We ran HSE06 on Ag₃Rh (space group P6₃/mmc, No. 194) and found that its D(E) averaged from about 0.2 eV below to about 0.2 eV above EF is 0.344 states/eV per atom. We ran HSE06 on WPt (space group Pmma, No. 51) and found that its D(E) averaged from about 0.2 eV below to about 0.2 eV above EF is 0.399 states/eV per atom, its mean Fermi velocity ⟨vF⟩ is 5.683 10⁵ m/s, its Hill shear modulus is 171.8 GPa, its Young's modulus E in the Hill approximation is 439.5 GPa, its VRH Poisson's ratio is 0.280 and its longitudinal wave speed cL in a polycrystal is 5.191 km s⁻¹. When LiCa₄B₃N₆ (space group Im3̄m, No. 229) is calculated with HLE16, the calculated min. direct gap is 3.977 eV. When HgZnSeTe (space group R3m) is calculated with LDA (remark: doubtful: it includes the strain energy of another functional's geometry), the ΔEf is -0.29 eV atom⁻¹. When LaHgSbO (space group P4/nmm) is calculated with r²SCAN+rVV10 (remark: doubtful: it includes the strain energy of another functional's geometry), the ΔEf is -1.82 eV atom⁻¹. When BaHfBi₂ (space group R3̄m, No. 166) (+2% equibiaxial strain in (0001)) is calculated with PBEsol (remark: without LO-TO splitting), the highest Γ-point phonon frequency is 118 cm-1. When Ga₂BP₃ (space group Cmc2₁, No. 36) is calculated with PBEsol+D3, the reciprocal of the direction-averaged inverse hole effective mass is 0.291 m₀ and the E_mix (ref. GaP and BP, both P63mc) is 73.58 meV/atom. Experimentally, BaO (Fm-3m) has a band gap of 3.8 eV. We ran LDA on B8 baria and found that its calculated energy band gap is 2.32 eV. We ran PBEsol on CaPd₂AsP₃ (space group Imm2, No. 44) (-1.2% equibiaxial strain in (001)) and found that its calculated energy band gap is 0.00 eV. When BeZn₃Se₃Te (space group R3m, No. 160) is calculated with PBEsol (remark: without LO-TO splitting), the highest Γ-point phonon frequency is 481 cm-1. We ran MS0 on Rb₂ThCl₄IBr (space group Cm, No. 8) and found that its calculated energy band gap is 4.41 eV. When LaAuGa2Al4 (space group P4/mmm) is calculated with r²SCAN, the ΔEf is -0.55 eV atom⁻¹. When CaTaIr (space group P4/nmm, No. 129) (using the CaHfIr cell parameters) is calculated with r²SCAN, the D(E) averaged from about 0.2 eV below to about 0.2 eV above EF is 0.614 states/eV per atom, the directionally averaged bare plasma frequency is 3.862 eV, the ħω_p,ab is 4.539 eV, the intraband plasma frequency ωp (E ∥ c) is 1.884 eV, the directionally averaged resistivity–mean free path product is 16.63 10⁻¹⁶ Ω m² and the ρ0λ within the basal plane is 12.01 10⁻¹⁶ Ω m². We ran PET-OMAD-S (machine-learned potential) on Ta₂Co (space group I4/mcm, No. 140) (+2% equibiaxial strain in (110)) and found that its E_strained − E_unstrained is 8.651 meV/atom and its half-trace of the in-plane stress tensor (compression negative) is 4.511 GPa. We ran WC on Ru₃Pd₃Ge₂Si (space group Amm2, No. 38) and found that its calculated energy band gap is 0.00 eV. When Ca2AgAu4Sb3 (space group P-4m2) is calculated with HSE06, the D(E) averaged from about 0.2 eV below to about 0.2 eV above EF is 0.239 states/eV per atom. We ran PBEsol on Na₄CuNCl₂ (space group Immm, No. 71) and found that its Debye temperature derived from elastic moduli is 305.0 K. We ran r²SCAN on BaAg2Sn2 (space group I4/mmm) (-1.5% biaxial strain in the (100) plane) and found that its calculated energy band gap is 0.00 eV. When TaNbRuCu (space group P2/m) is calculated with PBEsol (remark: without LO-TO splitting), the highest Γ-point phonon frequency is 244 cm-1. When ScZr₃Sn₂ (space group P4̄m2, No. 115) is calculated with PBEsol, the volume is 22.3 Å3/atom. When Pd₃In (space group Pm3̄m, No. 221) (-0.75% equibiaxial strain in (111)) is calculated with LDA (remark: without LO-TO splitting), the highest Γ-point phonon frequency is 219 cm-1. When 1T-platinum ditelluride (+1.5% shear deformation between [11̄00] and [112̄0]) is calculated with vdW-DF3-opt2, the D(E) averaged from about 0.2 eV below to about 0.2 eV above EF is 0.426 states/eV per atom, the mean Fermi velocity ⟨vF⟩ is 5.557 10⁵ m/s, the E_strained − E_unstrained is 0.912 meV/atom and the shear stress σs is 0.769 GPa. When AlSn3Cu2 (space group Fmm2) (-2.4% uniaxial strain along [010]) is calculated with r²SCAN, the distance from tin to the furthest atom in its first coordination sphere is 3.519 Å and the average Poisson strain is 0.842 %. We ran PBEsol on Sc₂GeSe (space group R3̄m, No. 166) (+1.12% shear deformation between [0001] and [11̄00]) and found that its lowest zone-center optical phonon frequency (negative if imaginary) is 152.1 cm-1.